DFT results

niobium diphosphide (NbP2) [C2/m, No. 12] by r²SCAN -> total magnetic moment per atom 0.00 μ_B/atom
CoCrP [Pnma, No. 62] by r²SCAN (remark: the magnetic order is undecided) -> total magnetic moment per atom 0.47 μ_B/atom